First-principles data

Formula & Space group & Theory & Density [g cm⁻³] & Energy relative to competing phases [meV per atom] & Cohesive energy [eV/atom] \\
\hline
lithium beryllium antimonide LiBeSb & P6$_3$mc, #186 & r2SCAN+rVV10 & 4.54 & 6 & 3.10 \\
perovskite ZrBaS$_3$ & - & r2SCAN+rVV10 & 4.34 & -32 & 5.65 \\